Compound, Symmetry, Theory, Remark, Result
RbKAuBi, Pbcm, HSE06, -, theoretical least direct gap 1.53 eV; theoretical band gap with spin-orbit coupling 1.36 eV
Nd4CuMn3P3O4Te, P4/nmm, HSE06, 4f levels left out, theoretical least direct gap 1.23 eV
ZrGe2N4, R-3m, r2SCAN, -, theoretical least direct gap 1.51 eV
SnPO3Cl3, P-1, HSE06, -, theoretical least direct gap 4.79 eV